{"formula": "α-PbO2-type tin(IV) oxide", "xc": "rigid-ion Morse (force field)", "energy relative to the Pa-3 structure [meV/atom]": -109.0}